NiPt3TiSi3 (Cmm2) / HSE03 (remark: doubtful: it includes the strain energy of another functional's geometry) / Ni4TiSi3–Pt4TiSi3 mixing energy (Cmm2 endmembers as reference) 12.04 meV per atom